At the r²SCAN level, an In atom (neighbours O at 2.04, 2.17, 2.20 and 2.42 Å; H at 1.79 Å; nearest metal Zn at 3.03 Å; 1.79 Å from the defect) at interstitial H (charge -1; as H on metal; nearest metals In at 1.8 Å, In at 2.8 Å, Ga at 3.0 Å, Zn at 3.2 Å and In at 3.3 Å) in underdense amorphous InGaZnO4 of density 5.24 g/cm³ (remark: not checked against measurements; a learned potential made the glass; usually not the lowest form at this charge; includes a lasting rearrangement of the glass; without the cell's charged background, about 0.2 eV higher per unit of positive charge; with the core hole its sign may differ) shows an initial-state In 1s binding-energy shift (relative to its element's mean in the defect-free film) of -0.15 eV and an initial-state In 1s binding-energy shift (relative to the same atom without the defect) of -0.50 eV.